Calculated properties

* trigonal CeThN$_3$H [P3m1, #156]: r2SCAN meta-GGA DOS effective mass m$_d$* of the conduction band 25 m_0, CB effective density of states at 300 K 3.2e+21 cm⁻³, ΔE to next CB 0.11 eV, effective mass of a hole (m*$_h$) 1.6 m_0, m$_h$* (DOS) 3.4 m_0, effective density of states in the valence band at 300 K 1.6e+20 cm⁻³
* tetragonal Ta$_5$Ni$_4$P$_4$ [I4/m, #87]: r2SCAN meta-GGA average Bader charge of Ta 1.12 e, average Bader charge of Ni -0.12 e, average Bader charge of P -1.27 e
* ScTiNb [P4/nmm]: r2SCAN meta-GGA occupation n_3d per Sc atom 1.8, band center ε_3d − E$_F$ of occupied Sc states -0.86 eV, occupation n_3d per Ti atom 2.8, band center ε_3d − E$_F$ of occupied Ti states -1.05 eV, occupation n_4d per Nb atom 4.4, band center ε_4d − E$_F$ of occupied Nb states -1.68 eV
* monoclinic K$_3$Ba$_2$NpSe$_6$ [C2/m, #12]: HSE06 hybrid DFT computed smallest direct gap 1.05 eV